DFT results

Task: estimate the r²SCAN+rVV10 with HSE06 band edges result for the CaAgAs(101̄0)/GeS(100) interface.
Answer: conduction band offset of CaAgAs with respect to GeS -0.48 eV

Q: What does r²SCAN+rVV10 with HSE06 band edges give for Pnma LaScO3(100) on I4mm Pb2ZrTiO6(100) [perovskite (110)] (remark: this method missed its lab check)?
A: The conduction band offset of LaScO₃ with respect to Pb₂ZrTiO₆ is 1.98 eV.

Task: estimate the r²SCAN+rVV10 with HSE06 band edges result for the MgTiO₃(101̄4)/Bi₄Si₃O₁₂(110) interface (remark: this method missed its lab check).
Answer: conduction band offset of MgTiO₃ with respect to Bi₄Si₃O₁₂ -0.55 eV

Q: What does r²SCAN+rVV10 with HSE06 band edges give for the Si(111)/BiPO₄(0001) interface?
A: The conduction band offset of Si with respect to BiPO₄ is -1.43 eV.

Task: estimate the r²SCAN+rVV10 with HSE06 band edges result for the HfO₂(010) [Pbca]/GeSb₂Te₄(0001) interface (remark: this method missed its lab check).
Answer: conduction band offset of HfO₂ with respect to GeSb₂Te₄ 2.33 eV

Q: What does r²SCAN+rVV10 with HSE06 band edges give for the 4H SiC(112̄0)/Bi₄Ge₃O₁₂(100) interface (remark: this method missed its lab check)?
A: The conduction band offset of SiC with respect to Bi₄Ge₃O₁₂ is -0.29 eV.

Q: What does r²SCAN+rVV10 with HSE06 band edges give for the PbSe(111)/Er₂O₂Se(0001) interface (remark: 4f levels left out; this method missed its lab check)?
A: The conduction band offset of PbSe with respect to Er₂O₂Se is -2.04 eV.

Task: estimate the r²SCAN+rVV10 with HSE06 band edges result for R3c BiAlO3(11-20) on Pm-3m SrTiO3(110).
Answer: conduction band offset of BiAlO₃ with respect to SrTiO₃ 0.19 eV

Q: What does r²SCAN+rVV10 with HSE06 band edges give for P42/mnm MgSb2O6(100) on Fm-3m PbSe(100) (remark: this method missed its lab check)?
A: The conduction band offset of MgSb₂O₆ with respect to PbSe is -0.27 eV.

Task: estimate the r²SCAN+rVV10 with HSE06 band edges result for the ZrS₃(001)/GeSb₂Te₄(0001) interface (remark: this method missed its lab check).
Answer: conduction band offset of ZrS₃ with respect to GeSb₂Te₄ -0.20 eV

Task: estimate the r²SCAN+rVV10 with HSE06 band edges result for the NiO(100)/PbS(100) interface (remark: this method missed its lab check).
Answer: conduction band offset of NiO with respect to PbS 3.37 eV

Task: estimate the r²SCAN+rVV10 with HSE06 band edges result for Fm-3m K2S(111) on Pnma PbCl2(001) (remark: this method missed its lab check).
Answer: conduction band offset of K₂S with respect to PbCl₂ 1.11 eV

Task: estimate the r²SCAN+rVV10 with HSE06 band edges result for the Sc₂O₃(100)/CaO₂(001) interface (remark: this method missed its lab check).
Answer: conduction band offset of Sc₂O₃ with respect to CaO₂ 0.75 eV

Task: estimate the r²SCAN+rVV10 with HSE06 band edges result for F-43m SiGe(110) on P4/nmm PbBrF(001).
Answer: conduction band offset of SiGe with respect to PbBrF 0.34 eV

Task: estimate the r²SCAN+rVV10 with HSE06 band edges result for the Bi₂Se₃O₁₀(100)/Y₃GaO₆(110) interface (remark: this method missed its lab check).
Answer: conduction band offset of Bi₂Se₃O₁₀ with respect to Y₃GaO₆ -1.79 eV

Q: What does r²SCAN+rVV10 with HSE06 band edges give for the PdSe₂(001)/LaYO₃(100) interface (remark: this method missed its lab check)?
A: The conduction band offset of PdSe₂ with respect to LaYO₃ is -3.63 eV.

Task: estimate the r²SCAN+rVV10 with HSE06 band edges result for the BaGeO₃(001)/Bi₂O₂Te(112) interface.
Answer: conduction band offset of BaGeO₃ with respect to Bi₂O₂Te 1.95 eV

Task: estimate the r²SCAN+rVV10 with HSE06 band edges result for the Bi₁₂GeO₂₀(100)/TeO₃(011̄2) interface (remark: this method missed its lab check).
Answer: conduction band offset of Bi₁₂GeO₂₀ with respect to TeO₃ 2.57 eV

Task: estimate the r²SCAN+rVV10 with HSE06 band edges result for Fm-3m CaO(100) on P4/nmm PbBrF(001) (remark: this method missed its lab check).
Answer: conduction band offset of CaO with respect to PbBrF 4.54 eV

Task: estimate the r²SCAN+rVV10 with HSE06 band edges result for the rhombohedral BaTiO₃(112̄0)/PbS(100) interface (remark: this method missed its lab check).
Answer: conduction band offset of BaTiO₃ with respect to PbS 0.85 eV

Q: What does r²SCAN+rVV10 with HSE06 band edges give for the CdCN₂(011̄2)/PbSe(110) interface (remark: this method missed its lab check)?
A: The conduction band offset of CdCN₂ with respect to PbSe is 2.33 eV.

Task: estimate the r²SCAN+rVV10 with HSE06 band edges result for P4/nmm SnO(001) on I-43d Bi4Ge3O12(100) (remark: this method missed its lab check).
Answer: conduction band offset of SnO with respect to Bi₄Ge₃O₁₂ -1.19 eV

Task: estimate the r²SCAN+rVV10 with HSE06 band edges result for the SiSe₂(010)/PdSe₂(001) interface.
Answer: conduction band offset of SiSe₂ with respect to PdSe₂ 0.73 eV

Task: estimate the r²SCAN+rVV10 with HSE06 band edges result for R-3m KHoS2(10-11) on Fd-3m Si(100) (remark: 4f levels left out; this method missed its lab check).
Answer: conduction band offset of KHoS₂ with respect to Si 0.36 eV